Simulation summary

[GGA-PBE] Al₂GaLi₃O₆(101̄0) surface (No. 157), 4.6 Å thick: mean nearest-neighbour distance = 1.773 Å, vertical distance between the film's topmost and bottommost nuclei = 3.410 Å, minimum nearest-neighbour distance = 1.672 Å
[r²SCAN] AsSSe₂Tl₃(010) surface (No. 8), 9.6 Å thick: mean nearest-neighbour distance = 2.618 Å, vertical distance between the film's topmost and bottommost nuclei = 8.581 Å, minimum nearest-neighbour distance = 2.257 Å
[GGA-PBE] AlPd(001) surface (No. 198), 7.4 Å thick: mean nearest-neighbour distance = 2.561 Å, vertical distance between the film's topmost and bottommost nuclei = 5.580 Å, minimum nearest-neighbour distance = 2.550 Å
[GGA-PBE] FePd (iron palladium) (No. 166), (112̄0) surface plane, 6.8 Å thick: mean nearest-neighbour distance = 2.572 Å, vertical distance between the film's topmost and bottommost nuclei = 5.431 Å, minimum nearest-neighbour distance = 2.460 Å
[DFT-LDA] ordered Hf₀.₅Ti₀.₅O₂(100) surface (No. 113), 7.0 Å thick: mean nearest-neighbour distance = 1.887 Å, vertical distance between the film's topmost and bottommost nuclei = 6.607 Å, minimum nearest-neighbour distance = 1.795 Å
[GGA-PBE] cubic barium fluoride(111) surface, 10.9 Å thick: mean nearest-neighbour distance = 2.687 Å, vertical distance between the film's topmost and bottommost nuclei = 8.900 Å, minimum nearest-neighbour distance = 2.683 Å
[GGA-PBE] Pb₃Sr₂(100) surface (No. 127), 16.9 Å thick: mean nearest-neighbour distance = 3.280 Å, vertical distance between the film's topmost and bottommost nuclei = 15.37 Å, minimum nearest-neighbour distance = 3.104 Å
[PBE+D3(BJ)] monoclinic InSe (C2/m), sheet, 1 layer: mean nearest-neighbour distance = 2.665 Å, vertical height h between the lowest and highest atoms = 3.427 Å, a = 4.031 Å, b lattice parameter = 11.09 Å
[GGA-PBE] Al₂CoPt(110) surface (No. 123), 8.5 Å thick: mean nearest-neighbour distance = 2.491 Å, vertical distance between the film's topmost and bottommost nuclei = 6.506 Å, minimum nearest-neighbour distance = 2.383 Å
[GGA-PBE] AgPS₃(110) surface (No. 12), 22.6 Å thick: mean nearest-neighbour distance = 2.151 Å, vertical distance between the film's topmost and bottommost nuclei = 20.53 Å, minimum nearest-neighbour distance = 1.993 Å
[GGA-PBE] Al₅Mn₂(100) surface (No. 127), 8.8 Å thick: mean nearest-neighbour distance = 2.589 Å, vertical distance between the film's topmost and bottommost nuclei = 8.311 Å, minimum nearest-neighbour distance = 2.548 Å
[GGA-PBE] AgLi₂Sn(110) surface (No. 225), 6.9 Å thick: mean nearest-neighbour distance = 2.766 Å, vertical distance between the film's topmost and bottommost nuclei = 4.885 Å, minimum nearest-neighbour distance = 2.655 Å